Calculated properties

HSE06 on r2SCAN geometries gives an In atom (bonded to 5 O; 2.99 Å from the defect) at an O vacancy holding two H (charge +2; as one H on metal and a hydroxyl; the missing O was bonded to 2 In and 2 Ga; nearest metals Ga at 2.0 Å, In at 2.3 Å, Ga at 2.3 Å, In at 3.0 Å and In at 3.3 Å) in amorphous indium gallium oxide with an atomic In:Ga ratio of 1:1 (remark: such values missed their lab check, which had only other elements; a learned potential made the glass; the sign means little, as η is near 1) a ¹¹⁵In C_Q of 252 MHz.
HSE06 ΔSCF predicts that a Si atom (bonded to 1 O at 1.64 Å, 1 N at 1.74 Å and 2 Si at 2.34 to 2.36 Å; bonded to the added O; 1.2 Å into the Si from the interface) at a regular Si-Si bond with added O (charge 0; 1.1 Å into the Si from the interface) in a stack of nitrided SiO₂ film on the Si(001) substrate (remark: atoms' shifts narrowly missed their lab check; one small model of the interface; the frozen core made Si's shifts 12% too large in test molecules) has a binding-energy shift of the Si 2p photoemission line from its mean position in the defect-free Si interior of 1.43 eV.
PBEsol ΔSCF on HSE06 geometries predicts that an Al atom (bonded to 4 N at 1.87 to 1.91 Å; 2.3 Å from the defect's centre; 0.9 Å into the Al0.25Ga0.75N from the interface at the N face (000-1) of GaN) at interstitial H (charge +1; 2.3 Å into the Al0.25Ga0.75N from the interface at the N face (000-1) of GaN) in a stack of commensurately strained Al₀.₂₅Ga₀.₇₅N on (0001) GaN (remark: atoms' shifts narrowly missed their lab check; one small model of the interface; the alloy is an ordered stand-in; the frozen core made Al's shifts 12% off in test molecules) has an E_B(Al 2p) − ⟨E_B⟩(Al 2p inside defect-free Al₀.₂₅Ga₀.₇₅N) of 0.32 eV, an Al 2p core-level shift in the initial-state approximation, relative to the average for atoms inside the Al₀.₂₅Ga₀.₇₅N in the absence of the defect of 0.30 eV and a core-hole screening term in the aluminum 2p photoemission shift from the mean line inside the Al₀.₂₅Ga₀.₇₅N before the defect is introduced of 0.02 eV.
DFT (r2SCAN) gives an O atom (bonded to 2 In and 2 Zn at 1.96 to 2.20 Å) in amorphous InGaZnO₄ cooled from the melt at 3 K/ps (non-defective cell, melt-quench realization 6) (remark: such values missed their lab check; a learned potential made the glass) an electric quadrupole coupling constant C_Q of the O-17 nucleus of 3.52 MHz and a quadrupole asymmetry parameter η of 0.62.
HSE06 ΔSCF on r2SCAN+rVV10 geometries predicts that an O atom (in C2H3O2; bonded to C, and to Hf of the surface) of reacted acetic acid (split into C2H3O2 (on Hf) and H (on O)) on bare amorphous HfO2 (coverage 0.84 per nm²) (remark: its lab check passed, but had no case like this; one small patch, and a learned potential made the glass; other products may be lower) has a binding energy E_b of the oxygen 1s level with respect to the vacuum level of the surface without adsorbates (calibrated to one measured line) of 537.08 eV and a XPS chemical shift of O 1s from the substrate component of 1.46 eV.
DFT (r2SCAN) predicts that F substituting for O complexed with an O vacancy in alpha-quartz SiO₂ in P3₂21, #154 (overall spin moment 1 μB when the defect charge is +2, 0 μB when it is +1, metastable arrangement when it is +2) (remark: one charge is never the lowest (negative U); the pair isn't bound at some charges; one charge would lose its carrier to a band; such energies were too low in their lab check) has an E_em for electron capture at q = +2 (vertical, if radiative) of 4.70 eV and an optical ionization energy (vertical) for hole detrapping from charge +2 of 1.90 eV.
DFT (PBEsol) gives the band of the antisymmetric C-H stretch of CH2 bonded to two C (mixed with the symmetric C-H stretch of CH3 bonded to C; one mode per cell) at the reacting site after the step O-H* + Ru(EtCp)2 → O-Ru(EtCp)* + EtCpH on hydroxylated alpha-Al₂O₃ (0001) carrying 15.3 × 10¹⁴ bridging OH/cm² (1.4 nm² per periodic cell) (remark: not checked against measurements; the product may have lower forms; rough, from few k-points) an infrared intensity per cell, sum of the two in-plane polarizations of 27 km/mol.
a mean-field microkinetic model on RPBE//rev-vdW-DF2 (worse than guessing on published processes) gives thermal (non-plasma) ALD of MoSi₂ on the Mo/Si-terminated tetragonal MoSi₂(110) surface, Mo(CO)₆ first, then SiH₄ (doses: 10 Pa for 2 s then 100 Pa for 10 s, with 5 s purges) (remark: this model missed its lab check; growth from the precursor alone may be false; the model has no sink for the precursor's carbon, so any that stays limits growth; no growth of MoSi2; that may be false, as this functional puts deposition too far uphill) a net growth per cycle (GPC) of Mo at 400 °C of 0.00 atoms/nm² and a net growth per cycle (GPC) of Si at 400 °C of 0.00 atoms/nm².